Simulation summary

formula; symmetry; theory; formation energy per atom [eV atom⁻¹]
tetragonal Li2MgSnS4; I-4; MACE-MPA-0 (machine-learned potential); -1.06
trigonal RbK5As2; P3m1; BEEF-vdW; -0.33